Simulation summary

Sn3RuLa (Pm-3n, #223) | Meep, on r2SCAN | image contrast of the mask's dense lines: 92.4 % | best focus (BF) difference between two pitches on the photomask: 11.8 nm
InSn3GeTe5 (R3m) | r2SCAN+rVV10 | shear modulus G: 25 GPa | Young's modulus (Y): 62 GPa
TlEu6Ag3Te14 (P63/mcm), (0001) surface | r2SCAN+rVV10 (remark: may be polar) | γ_surf: 0.52 J/m²
YSbTe4 (Pccm) | DFT (r2SCAN) | rms Fermi velocity: 12.33 10⁵ m/s | a-axis plasma frequency: 7.31 eV | plasma frequency for light polarized along b: 0.86 eV | Drude plasma frequency for E ∥ c: 6.91 eV | difference between the maximum and minimum plasma frequencies (r2SCAN): 6.46 eV